Computed values

AlScB₃ (space group No. 63) was studied in r2SCAN meta-GGA, where its enthalpy of formation equals -0.59 eV atom⁻¹.
SrMnSbF (space group P4/nmm) was studied in r2SCAN meta-GGA, where its enthalpy of formation equals -2.06 eV atom⁻¹.